Cu2MnGeS4 in I-42m, #121, Cu-site Hg, site fraction 1/8 by r2SCAN+rVV10 -> total magnetization of the cell 19.02 Bohr magnetons, largest local spin magnetic moment μ_spin 4.231 Bohr magnetons
InGaAl5P7 in R3m, #160, neutral vacancy on the P sublattice (site 5 of 7), periodic cell with 42 atoms by r²SCAN -> total magnetization of the cell 1 Bohr magnetons, largest local spin magnetic moment μ_spin 0.091 Bohr magnetons
double perovskite strontium aluminum tantalate in Fm-3m, #225, Ta-site Rh, site fraction 1/4 by WC -> total magnetization of the cell 2 Bohr magnetons, largest local spin magnetic moment μ_spin 0.952 Bohr magnetons
YGe2TaO8 in I-4, #82, neutral Li at an interstitial site, periodic cell with 24 atoms by vdW-DF2 -> total magnetization of the cell 0.999 Bohr magnetons, largest local spin magnetic moment μ_spin 0.340 Bohr magnetons
K4Cu2SbBi in Amm2, Si substituting for Sb, 1 in 4 by r²SCAN -> total magnetization of the cell 1 Bohr magnetons, largest local spin magnetic moment μ_spin 0.163 Bohr magnetons
VRh in P4/mmm, Co substituting for V, 1 in 16 by PBEsol (remark: doubtful) -> total magnetization of the cell 1.089 Bohr magnetons
InGaAl2P4 in P222_1, #17, P-site Si (next to 4 Al), site fraction 1/16 by vdW-DF2 (remark: doubtful) -> total magnetization of the cell 0.217 Bohr magnetons, largest local spin magnetic moment μ_spin 0.037 Bohr magnetons
Zr3TiS8, neutral vacancy on the S sublattice (next to 3 Zr) in a sheet, periodic cell with 36 atoms by r²SCAN (remark: doubtful: the moment doesn't fit the electron count, so bands are partly filled on this k-mesh) -> total magnetization of the cell 1.5 Bohr magnetons, largest local spin magnetic moment μ_spin 0.279 Bohr magnetons